Computed values

HSE06 predicts that a substitutional W impurity at the Hf site complexed with a H interstitial (W_{Hf}–H_{i}) in monoclinic hafnium dioxide (space group No. 14) (charge -1, spin 1, about C1 symmetry, nucleus: W with 1 H at 1.64 Å and 7 O at 2.01 to 2.67 Å, part of the defect and with the most spin) (remark: transition-metal guests' couplings missed their lab check; much of the isotropic part may be the PAW potential's error; the PAW potential made test molecules' isotropic parts too large; the orbital term is left out, and may be large; the isotropic part lacks core polarization; in a test radical the isotropic part was over 25% off the all-electron value) has a ¹⁸³W isotropic hyperfine coupling constant of -164 MHz. rev-vdW-DF2 gives the band of the O-H stretch of weakly hydrogen-bonded OH bonded to Si (the higher in wavenumber of 2 such; one mode per cell) at the reacting site after the step O-Hf(C5H5)(OH)2* + H2O → O-Hf(OH)3* + CpH (earlier: HfCp(NMe2)3 binds at O-H and loses NMe2 as HNMe2, then H2O replaces the grafted group's NMe2 with OH, releasing HNMe2 (twice)) on α-cristobalite SiO2(101) with a single-silanol density of 4.9 nm⁻² (1.6 nm² per periodic cell) (remark: the product may have lower forms) a mean length of the bonds involved in the stretch of 0.976 Å.